First-principles data

HSE06 hybrid DFT gives Au3 Ni5 (No. 65) (remark: doubtful: the cell isn't fully relaxed) a formation energy of -0.1 eV/atom.

MACE-MPA-0 (machine-learned potential) gives Pt3Ag2Cu2 (C2/m) a lowest optical phonon at the zone centre (negative if imaginary) of 57.49 cm⁻¹.

MACE-MPA-0 (machine-learned potential) gives ordered TaCoGe0.5Si0.5 (No. 26) a shear modulus (Hill average) of 113.7 GPa, a Young's modulus (Hill average) of 297.1 GPa, a Poisson's ratio (Hill average) of 0.306, a longitudinal speed of sound in a polycrystal of 5.889 km/s, a transverse speed of sound in a polycrystal of 3.110 km/s and an elastic Debye temperature of 433.0 K.

DFT (PBEsol) gives Ag1 Eu1 F1 Te1 (No. 129) a density of 7.990 g/cm³, a mean distance to the nearest neighbour of 2.683 Å, a lattice constant a of 4.224 Å, a lattice constant c of 9.467 Å and a mean distance from the Ag site to its 8 nearest neighbours of 2.923 Å.